crystal; method; remark; log10 k_des(200 °C) in s⁻¹; log10 k_des(300 °C) in s⁻¹; log10 k_des(400 °C) in s⁻¹
Al-terminated Ni2Al3(10-11) with an adsorbed I atom; detailed balance with unit sticking on rev-vdW-DF2; this method missed its lab check on binding energies; -21.5; -15.3; -11.0
SiBr3N(CH3)2 adsorbed on Mo/Si-terminated tetragonal MoSi2(110); detailed balance with unit sticking on RPBE//rev-vdW-DF2; "the same calculation in rev-vdW-DF2 missed its lab check on binding energies; an adsorbate has partly split"; 11.7; 12.7; 13.3
Al-terminated D0₂₃-ZrAl3(110) with adsorbed Al(N(CH3)2)2Br; detailed balance with unit sticking on r²SCAN+rVV10//rev-vdW-DF2; the same calculation in rev-vdW-DF2 missed its lab check on binding energies; -13.5; -7.7; -3.6
Al(N(CH3)2)Cl2 adspecies on the (110) surface of Al/Ru-terminated RuAl; detailed balance with unit sticking on r²SCAN+rVV10//rev-vdW-DF2; "the same calculation in rev-vdW-DF2 missed its lab check on binding energies; the slab's lower magnetic state isn't used"; -13.8; -8.2; -4.3
SiH3OCH3/HfSi(210) (Si termination, lattice parameters b < c < a); detailed balance with unit sticking on RPBE//rev-vdW-DF2; the same calculation in rev-vdW-DF2 missed its lab check on binding energies; 10.3; 11.5; 12.4
adsorbed NHNH on Ir(100); detailed balance with unit sticking on RPBE//rev-vdW-DF2; the same calculation in rev-vdW-DF2 missed its lab check on binding energies; -5.1; -1.1; 1.7
cyclo[CH(CH2CH3)CH2CH2CH2CH2](ads) on Rh(100); detailed balance with unit sticking on rev-vdW-DF2; this method missed its lab check on binding energies; 7.1; 8.8; 9.9